Calculated properties

[r2SCAN] GaAs (F-43m) with Ge on 3.12% of the Ga sites (6.9×10²⁰ cm⁻³), periodic array of neutral dopants, at the undoped r2SCAN lattice, no spin-orbit coupling (remark: not checked against measurements): shift on doping of the lowest level into which the conduction band edge splits = -0.208 eV, spectral weight of the lowest level into which the conduction band edge splits = 68 %, shift on doping of the second-lowest level into which the conduction band edge splits = 0.160 eV, spectral weight of the second-lowest level into which the conduction band edge splits = 30 %
[TASK on r²SCAN geometries] SnO2 (P42/mnm) doped on the Sn site at an atomic ratio As/(As+Sn) of 6.25% (1.7×10²¹ cm⁻³), neutral dopants in a periodic supercell, undoped r2SCAN lattice parameters, without SOC (remark: not checked against measurements): shift on doping of the lowest level into which the conduction band edge splits = -0.585 eV, spectral weight of the lowest level into which the conduction band edge splits = 83 %, shift on doping of the second-lowest level into which the conduction band edge splits = 1.862 eV, spectral weight of the second-lowest level into which the conduction band edge splits = 14 %
[TASK on r²SCAN geometries] Si3Ge:N (P-4m2, 12.5% of Ge sites, [N] = 1.5×10²¹ cm⁻³), ordered alloy, periodic array of neutral dopants, at the undoped r2SCAN lattice, site symmetry m, no spin-orbit coupling (remark: not checked against measurements; another form is close in energy, and other methods may prefer it): shift on doping of the lowest level into which the conduction band edge splits (majority spin) = -1.372 eV, spectral weight of the lowest level into which the conduction band edge splits (majority spin) = 16 %, shift on doping of the second-lowest level into which the conduction band edge splits (majority spin) = -0.658 eV, spectral weight of the second-lowest level into which the conduction band edge splits (majority spin) = 9 %, shift on doping of the third-lowest level into which the conduction band edge splits (majority spin) = 0.130 eV, spectral weight of the third-lowest level into which the conduction band edge splits (majority spin) = 53 %
[TASK on r²SCAN geometries] Fd-3m Ge_(1−x)Sb_x with x = 1.56% (6.8×10²⁰ substitutional Sb atoms per cm³), periodic neutral impurities, r2SCAN lattice of the undoped host, spin-orbit coupling neglected, conduction band minimum taken at the L point (remark: not checked against measurements): shift on doping of the lowest level into which the conduction band edge splits = -0.106 eV, spectral weight of the lowest level into which the conduction band edge splits = 24 %, shift on doping of the second-lowest level into which the conduction band edge splits = -0.052 eV, spectral weight of the second-lowest level into which the conduction band edge splits = 75 %
[LAK on r²SCAN geometries] cubic SiC (3C, F-43m) with 3.12% of the carbon atoms replaced by germanium (1.5×10²¹ cm⁻³), neutral dopants in a periodic supercell, undoped r2SCAN lattice parameters, without SOC (remark: not checked against measurements): shift on doping of the lowest level into which the conduction band edge splits = -0.252 eV, spectral weight of the lowest level into which the conduction band edge splits = 32 %, shift on doping of the second-lowest level into which the conduction band edge splits = 0.064 eV, spectral weight of the second-lowest level into which the conduction band edge splits = 66 %
[LAK on r²SCAN geometries] Si3Ge in the P-4m2 structure with 6.25% substitution of Ge by N (7.5×10²⁰ cm⁻³), ordered alloy, periodic array of neutral dopants, at the undoped r2SCAN lattice, site symmetry m, no spin-orbit coupling (remark: not checked against measurements; another form is close in energy, and other methods may prefer it): shift on doping of the lowest level into which the conduction band edge splits (minority spin) = -0.109 eV, spectral weight of the lowest level into which the conduction band edge splits (minority spin) = 69 %, shift on doping of the second-lowest level into which the conduction band edge splits (minority spin) = 0.196 eV, spectral weight of the second-lowest level into which the conduction band edge splits (minority spin) = 17 %
[LAK on r²SCAN geometries] Ge-doped InAs (F-43m, 2.8×10²⁰ cm⁻³, 1.56% of In sites substituted), periodic doping, neutral charge state, lattice vectors held at pristine r2SCAN+rVV10 values, SOC off (remark: not checked against measurements): shift on doping of the lowest level into which the conduction band edge splits = -0.109 eV, spectral weight of the lowest level into which the conduction band edge splits = 90 %, shift on doping of the second-lowest level into which the conduction band edge splits = 0.608 eV, spectral weight of the second-lowest level into which the conduction band edge splits = 8 %
[r2SCAN] cubic SiC (3C, F-43m) with 3.12% of the carbon atoms replaced by tin (1.5×10²¹ cm⁻³), neutral dopants in a periodic supercell, undoped r2SCAN lattice parameters, without SOC (remark: not checked against measurements): shift on doping of the lowest level into which the conduction band edge splits = -0.306 eV, spectral weight of the lowest level into which the conduction band edge splits = 31 %, shift on doping of the second-lowest level into which the conduction band edge splits = 0.113 eV, spectral weight of the second-lowest level into which the conduction band edge splits = 65 %
[LAK on r²SCAN geometries] 3C-SiC (space group F-43m) with 0.926% of the C atoms replaced by Ge (4.5×10²⁰ cm⁻³), neutral dopants in a periodic supercell, undoped r2SCAN lattice parameters, without SOC (remark: not checked against measurements): shift on doping of the lowest level into which the conduction band edge splits = -0.077 eV, spectral weight of the lowest level into which the conduction band edge splits = 33 %, shift on doping of the second-lowest level into which the conduction band edge splits = 0.017 eV, spectral weight of the second-lowest level into which the conduction band edge splits = 66 %
[HSE06 on r²SCAN geometries] 3C-SiC (F-43m) with Ge on 6.25% of the C sites (3.0×10²¹ cm⁻³), periodic array of neutral dopants, at the undoped r2SCAN lattice, no spin-orbit coupling (remark: not checked against measurements; the conduction band edge is ill-defined): shift on doping of the lowest level into which the conduction band edge splits = -0.449 eV, spectral weight of the lowest level into which the conduction band edge splits = 31 %, shift on doping of the second-lowest level into which the conduction band edge splits = 0.102 eV, spectral weight of the second-lowest level into which the conduction band edge splits = 65 %
[TASK on r²SCAN geometries] crystalline InGaZnO4 (R3m) at a substitutional Sn doping level of 1.4×10²¹/cm³ (Zn-site fraction 11.1%), crystal with separate Ga and Zn layers, neutral dopants in a periodic supercell, undoped r2SCAN lattice parameters, without SOC (remark: not checked against measurements; the conduction band edge is ill-defined): shift on doping of the lowest level into which the conduction band edge splits = -0.452 eV, spectral weight of the lowest level into which the conduction band edge splits = 84 %, shift on doping of the second-lowest level into which the conduction band edge splits = 1.348 eV, spectral weight of the second-lowest level into which the conduction band edge splits = 15 %
[HSE06 on r²SCAN geometries] InGaZnO4 (R3m) with W on 25% of the Ga sites (3.1×10²¹ cm⁻³), crystal with Ga and Zn in separate layers, periodic array of neutral dopants, at the undoped r2SCAN lattice, site symmetry m, no spin-orbit coupling (remark: not checked against measurements; another form is close in energy, and other methods may prefer it; dopant states pin the Fermi level, so the carrier count is an estimate): shift on doping of the lowest level into which the conduction band edge splits (majority spin) = -0.602 eV, spectral weight of the lowest level into which the conduction band edge splits (majority spin) = 61 %, shift on doping of the second-lowest level into which the conduction band edge splits (majority spin) = 1.012 eV, spectral weight of the second-lowest level into which the conduction band edge splits (majority spin) = 27 %
[TASK on r²SCAN geometries] Ge (Fd-3m) with C on 3.12% of the Ge sites (1.4×10²¹ cm⁻³), periodic array of neutral dopants, at the undoped r2SCAN lattice, no spin-orbit coupling, conduction band edge taken at L (remark: not checked against measurements): shift on doping of the lowest level into which the conduction band edge splits = -0.522 eV, spectral weight of the lowest level into which the conduction band edge splits = 22 %, shift on doping of the second-lowest level into which the conduction band edge splits = -0.093 eV, spectral weight of the second-lowest level into which the conduction band edge splits = 67 %, shift on doping of the third-lowest level into which the conduction band edge splits = 0.891 eV, spectral weight of the third-lowest level into which the conduction band edge splits = 8 %
[HSE06 on r²SCAN geometries] Ge (Fd-3m) with Tl on 3.12% of the Ge sites (1.4×10²¹ cm⁻³), periodic array of neutral dopants, at the undoped r2SCAN lattice, no spin-orbit coupling, conduction band edge taken at L (remark: not checked against measurements): shift on doping of the lowest level into which the conduction band edge splits = 0.035 eV, spectral weight of the lowest level into which the conduction band edge splits = 72 %, shift on doping of the second-lowest level into which the conduction band edge splits = 0.270 eV, spectral weight of the second-lowest level into which the conduction band edge splits = 21 %
[HSE06 on r²SCAN geometries] Ge (Fd-3m) with Bi on 0.781% of the Ge sites (3.4×10²⁰ cm⁻³), periodic array of neutral dopants, at the undoped r2SCAN lattice, no spin-orbit coupling, conduction band edge taken at L (remark: not checked against measurements): shift on doping of the lowest level into which the conduction band edge splits = -0.171 eV, spectral weight of the lowest level into which the conduction band edge splits = 19 %, shift on doping of the second-lowest level into which the conduction band edge splits = -0.032 eV, spectral weight of the second-lowest level into which the conduction band edge splits = 75 %
[r2SCAN] 4H-SiC (P63mc) with a substitutional Al concentration of 1.3×10²¹/cm³ (2.78% of Si lattice sites), dopants: neutral and periodic, site: hexagonal, neighbors: 4 C, lattice: undoped r2SCAN, site symmetry: 3m, SOC: off (remark: not checked against measurements; another form is close in energy, and other methods may prefer it): shift on doping of the lowest level into which the conduction band edge splits = 0.053 eV, spectral weight of the lowest level into which the conduction band edge splits = 91 %, shift on doping of the second-lowest level into which the conduction band edge splits = 0.241 eV, spectral weight of the second-lowest level into which the conduction band edge splits = 9 %